Calculated properties

Calculations on Hf–O bond cleavage in Hf(OH)3-OHf(OH)3 (a cluster model of HfO2) by H3PO4 in aqueous solution (no further explicit waters, etchant at 1 mol/L, a path on which the metal first binds the new group) with ωB97M-V/C-PCM//B3LYP-D4 (remark: this method missed its lab check; includes the metal's uptake of water; the metal may hold too few waters; forms with a further bridge, which can be much lower, were left out) yield a free-energy difference at 25 °C (fifth transition state, with Hf–O cleavage, minus separated reactants) of -23.9 kJ mol⁻¹ and a relative free energy of the product complex (PC) at 25 °C, with the sum of the isolated reactants set to zero of -21.2 kJ mol⁻¹.
With ωB97M-V/C-PCM//B3LYP-D4, we obtain for Ge-Si oxidation in Ge(OH)3-SiH3 (cluster model for SiGe) by peroxyethanoic acid with added HF, aqueous (3 further explicit waters, etchant at 1 mol/L, its parts already together, multistep oxidation) (remark: this method missed its lab check; no saddle was found, so a constrained structure stands in for it) a Gibbs energy of the fifth transition state relative to the separated reactants (Si-O forms, 25 °C) of -25.2 kJ/mol and a Gibbs energy of the seventh transition state relative to the separated reactants (Si-F breaks and H transfer, 25 °C) of 8.2 kJ/mol.